compound, case, functional, remark, result
CsCl-type cesium bromide, Schottky pair, r²SCAN, not checked against measurements, "defect formation energy (components far apart, each fully charged) 1.33 eV"
rock-salt lithium chloride, Schottky pair, r²SCAN, -, "defect formation energy (components far apart, each fully charged) 1.45 eV"
rock-salt lithium iodide, Schottky pair, RPA+ on HSE06's orbitals, -, "defect formation energy (components far apart, each fully charged) 1.10 eV"
BaF2, "Frenkel pair of F, fluorite-type", RPA+ on HSE06's orbitals, -, "defect formation energy (components far apart, each fully charged) 1.88 eV"
Sc2O3, "neutral O vacancy, bixbyite, charge 0", CCSD(T) embedded in RPA+, this method missed its lab check, formation energy with respect to 1/2 O2 in the gas phase 7.35 eV
hexagonal lanthanum oxide, "neutral vacancy on the O sublattice (V(O)) (on the site with bonds of La 2.37, La 2.37, La 2.37, La 2.45 Å), q=0", CCSD(T) embedded in RPA+, this method missed its lab check, formation energy with respect to 1/2 O2 in the gas phase 7.11 eV
monoclinic hafnium oxide, "neutral vacancy on the O sublattice (V(O)) (on the site with bonds of Hf 2.14, Hf 2.16, Hf 2.24, Hf 2.25 Å), q=0", CCSD(T) embedded in RPA+, this method missed its lab check, formation energy with respect to 1/2 O2 in the gas phase 7.07 eV
rock-salt lithium bromide, "neutral vacancy on the Br sublattice (V(Br)), q=0, unpaired electrons: 1", RPA+ on HSE06's orbitals, this method missed its lab check, formation energy with respect to 1/2 Br2 in the gas phase 4.74 eV
rock-salt sodium fluoride, "neutral vacancy on the F sublattice (V(F)), q=0, unpaired electrons: 1", r²SCAN, not checked against measurements, formation energy with respect to 1/2 F2 in the gas phase 6.92 eV
rock-salt potassium bromide, Schottky pair, r²SCAN, -, "defect formation energy (components far apart, each fully charged) 2.22 eV"
fluorite-type thorium dioxide, "neutral vacancy on the O sublattice (V(O)), q=0", RPA+ on HSE06's orbitals, this method missed its lab check, formation energy with respect to 1/2 O2 in the gas phase 7.24 eV
SrO, "neutral O vacancy, rock-salt, charge 0", CCSD(T) embedded in RPA+, this method missed its lab check, formation energy with respect to 1/2 O2 in the gas phase 7.00 eV
RbF, "neutral F vacancy, rock-salt, charge 0, unpaired electrons: 1", RPA+ on HSE06's orbitals, not checked against measurements, formation energy with respect to 1/2 F2 in the gas phase 6.50 eV
α-quartz silica, "neutral vacancy on the O sublattice (V(O)), q=0", RPA+ on HSE06's orbitals, this method missed its lab check, formation energy with respect to 1/2 O2 in the gas phase 5.69 eV
ordered ferroelectric HZO, "neutral vacancy on the O sublattice (V(O)) (on the site with bonds of Hf 2.12, Zr 2.15, Hf 2.24, Zr 2.26 Å), q=0", RPA+ on HSE06's orbitals, this method missed its lab check, formation energy with respect to 1/2 O2 in the gas phase 6.55 eV
SrF2, "neutral F vacancy, fluorite-type, charge 0, unpaired electrons: 1", r²SCAN, not checked against measurements, formation energy with respect to 1/2 F2 in the gas phase 6.93 eV
rock-salt potassium iodide, Schottky pair, r²SCAN, -, "defect formation energy (components far apart, each fully charged) 2.01 eV"
rhombohedral lanthanum aluminate, "neutral vacancy on the O sublattice (V(O)), q=0", RPA+ on HSE06's orbitals, this method missed its lab check, formation energy with respect to 1/2 O2 in the gas phase 6.89 eV
rock-salt cesium fluoride, "neutral vacancy on the F sublattice (V(F)), q=0, unpaired electrons: 1", HSE, not checked against measurements, formation energy with respect to 1/2 F2 in the gas phase 6.13 eV
monoclinic zirconia, "neutral vacancy on the O sublattice (V(O)) (on the site with bonds of Zr 2.05, Zr 2.07, Zr 2.16 Å), q=0", HSE, this method missed its lab check, formation energy with respect to 1/2 O2 in the gas phase 6.34 eV
SnO2, "neutral O vacancy, rutile, charge 0", RPA+ on r2SCAN's orbitals, this method missed its lab check, formation energy with respect to 1/2 O2 in the gas phase 4.73 eV
zinc oxide, "neutral vacancy on the O sublattice (V(O)), q=0", HSE, this method missed its lab check, formation energy with respect to 1/2 O2 in the gas phase 3.93 eV
CsCl-type cesium chloride, "neutral vacancy on the Cl sublattice (V(Cl)), q=0, unpaired electrons: 1", HSE, this method missed its lab check, formation energy with respect to 1/2 Cl2 in the gas phase 4.60 eV
CaF2, "neutral F vacancy, fluorite-type, charge 0, unpaired electrons: 1", CCSD(T) embedded in RPA+, not checked against measurements, formation energy with respect to 1/2 F2 in the gas phase 7.28 eV